Simulation summary

[ωB97M-V//ωB97X-D3(BJ)] gaseous LuI3, name: lutetium triiodide: Lu-centred 6s character of the orbital holding the additional electron in the structurally relaxed anion = 41 %, Lu-centred 5d character of the orbital holding the additional electron in the structurally relaxed anion = 29 %, I-centred 5p character of the orbital holding the additional electron in the structurally relaxed anion = 6 %, proportion of the additional electron's orbital in the relaxed negative ion not described by the free atoms' occupied shells = 23 %, root-mean-square (RMS) radius of the orbital occupied by the extra electron in the geometry-optimized anion = 2.1 Å
[PBEsol on HSE06 geometries] ordered Hf0.5Zr0.5O2 (Pc), H in an interstitial position, polar orthorhombic phase, Hf and Zr in alternate (001) planes, charge 0, spin 1/2, about C1 symmetry, nucleus: Zr with 7 O at 2.05 to 2.25 Å, 3.53 Å from the atom with the most spin (remark: hardly checked against measurements for such a metal; this charge is never the stable one; much of the isotropic part may be the PAW potential's error; the isotropic part is numerically unsure by about 3 MHz; the orbital term is left out, and may be large; the isotropic part lacks core polarization): ⁹¹Zr Fermi contact term A_iso = -12.4 MHz